DFT results

| Compound | System | Method | Remark | Result |
|---|---|---|---|---|
| the reaction SiH3N(CH3)2* → SiH2N(CH3)2* + H* on Si-terminated TaSi2(10-12) precovered with 11.8 Si per nm² | 1.53 nm² cell | rev-vdW-DF2 | the saddle has no imaginary mode on a rigid slab | TS Si···H distance (bond cleavage) 1.63 Å; total net Bader charge of the adsorbed species in the TS geometry -0.40 e; ZPVE correction to the forward barrier height -0.07 eV |
| SiH3Cl* → SiH2Cl* + H* step on RhSi(011) with Si termination, MnP prototype, axes b < a < c, and 8.8 Cl per nm² preadsorbed | 1.58 nm² cell | rev-vdW-DF2 | - | TS Si···H distance (bond cleavage) 1.68 Å; transition-state imaginary-mode wavenumber with immobile slab atoms, sign dropped 115 cm⁻¹; total net Bader charge of the adsorbed species in the TS geometry 0.10 e; ZPVE correction to the forward barrier height -0.03 eV |